Simulation summary

* *MoCl5 + *SiI3 → *MoCl4 + *SiClI3 on Si-terminated Mo5Si3(110): harmonic transition-state theory on optB88-vdW//rev-vdW-DF2 (remark: the same calculation in rev-vdW-DF2 missed its lab check on barriers; a bond is so stretched that an adsorbate may be little more than its pieces; the saddle has no imaginary mode on a rigid slab; further bonds break past the saddle) log10 of the backward rate constant in s⁻¹ (300 °C, per site at unit coverages) -3.6